DFT results

DFT (PBEsol) gives Zr<sub>3</sub>AuCu<sub>2</sub>Cs<sub>3</sub>N<sub>6</sub> in C222, No. 21 a mean bond length at the Au site for 4-fold coordination of 2.286 angstrom.